Calculated properties

diffusion of the pair of substitutional Cl and a vacancy on Si sites along the (114)[1-10] symmetric tilt grain boundary in C11b WSi2 was studied in DFT-PBEsol (remark: not checked against measurements), where its activation energy for migration along [1$\bar{1}$0] equals 2.03 eV, its activation energy for migration along [22$\bar{1}$] equals 3.86 eV, its minimum migration barrier over directions, relative to the bulk value equals 0.66 eV and its migration barrier in the easiest direction minus the bulk's, plus the segregation energy equals -2.20 eV. Within DFT-PBEsol, diffusion of the substitutional Ag–V_Al complex along the [1$\bar{1}$0]-axis Σ3 (111) symmetric tilt grain boundary of IrAl (CsCl type) (remark: not checked against measurements) is found to have an activation energy for migration along [1$\bar{1}$0] of 1.86 eV, an activation energy for migration along [11$\bar{2}$] of 1.86 eV, a minimum migration barrier over directions, relative to the bulk value of -0.95 eV and a migration barrier in the easiest direction minus the bulk's, plus the segregation energy of 0.14 eV. Within RPBE, diffusion of the W self-interstitial along the coincidence interface of tetragonal WSi2(110) with Ti-terminated TiN(111) (matched at 4:9 surface cells, rotated by 0.2°, TiN strained by 1.2% and 0.4%) (remark: the same calculation in r2SCAN missed its lab check; an idealized interface; may depend on the cell's width; the defect's lowest form includes an antisite, and might come apart; a path might leave an antisite behind) is found to have an activation energy for migration along [$\bar{1}$11] of 2.80 eV, a migration barrier in the plane, perpendicular to [$\bar{1}$11] of 2.80 eV, a minimum migration barrier over directions, relative to the bulk value of 1.25 eV and a migration barrier in the easiest direction minus the bulk's, plus the segregation energy of -2.37 eV. Mn$_\text{i}$ migration in zinc-blende gallium(III) arsenide (path: the lowest for long-range travel, charge +1) was studied in DFT-PBEsol, where its activation energy for migration equals 0.33 eV. Within hybrid DFT (HSE06), migration of the Ge$_\text{Sn}$–V$_\text{Sn}$ pair in tetragonal rutile stannic oxide (path: the lowest for long-range travel, charge -4) (remark: depends on the cell's size; not checked against measurements) is found to have an activation energy for migration of 2.64 eV. Within RPBE on r²SCAN geometries, Na migration by the interstitial mechanism in Ta2C [P-3m1] (remark: not checked against measurements) is found to have a barrier to migration parallel to the (001) plane of 1.81 eV, an upper limit on the migration energy for diffusion in all three dimensions of 4.11 eV and a highest saddle-point energy along the Na diffusion path relative to bulk Na of 10.32 eV. Within PBEsol on r²SCAN geometries, cadmium diffusion by exchange with a vacancy in titanium disilicide [No. 63] (on Si's site, paired with a vacancy of Si, axes a < c < b) (remark: not checked against measurements; activation energies built on it missed their lab check) is found to have an E$_{m}$ along [100] of 0.63 eV, an upper bound on E$_{m}$ for in-plane migration in (010) of 0.66 eV, an upper limit on the migration energy for diffusion in all three dimensions of 2.16 eV and a highest transition-state energy among the impurity hops, referenced to the ground-state impurity–vacancy complex of 0.37 eV. diffusion of the interstitial N along the Σ5 (210)[001] symmetric tilt grain boundary in CsCl-type RuAl was studied in DFT (r2SCAN) (remark: not checked against measurements), where its activation energy for migration along [001] equals 0.51 eV, its activation energy for migration along [1$\bar{2}$0] equals 2.17 eV, its minimum migration barrier over directions, relative to the bulk value equals -1.47 eV and its migration barrier in the easiest direction minus the bulk's, plus the segregation energy equals -1.59 eV. Within PBEsol on r²SCAN geometries, gold diffusion by exchange with a vacancy in zirconium disilicide [No. 63] (on Si's site, paired with a vacancy of Si, axes c < a < b) (remark: not checked against measurements; activation energies built on it missed their lab check) is found to have an E$_{m}$ along [100] of 1.40 eV, an upper bound on E$_{m}$ for in-plane migration in (010) of 1.40 eV, an upper limit on the migration energy for diffusion in all three dimensions of 2.36 eV and a highest transition-state energy among the impurity hops, referenced to the ground-state impurity–vacancy complex of 1.40 eV. diffusion of the pair of substitutional Pt and a vacancy on Ni sites in bulk CsCl-type NiAl was studied in DFT (r2SCAN) (remark: not checked against measurements), where its diffusion barrier equals 3.06 eV. Within optB86b-vdW on r²SCAN geometries, tantalum diffusion by exchange with a vacancy in niobium disilicide [No. 180] (on Nb's site, paired with a vacancy of Nb) (remark: not checked against measurements; an upper bound; activation energies built on it missed their lab check) is found to have an activation energy for migration in three dimensions of 4.84 eV and a highest transition-state energy among the impurity hops, referenced to the ground-state impurity–vacancy complex of 4.73 eV. Within optB86b-vdW on r²SCAN geometries, beryllium diffusion by exchange with a vacancy in tungsten [No. 229] (on W's site, paired with a vacancy of W) (remark: not checked against measurements) is found to have an activation energy for migration in three dimensions of 1.70 eV, a highest transition-state energy among the impurity hops, referenced to the ground-state impurity–vacancy complex of 0.24 eV and a solute–vacancy binding energy (positive = attractive) of 0.00 eV.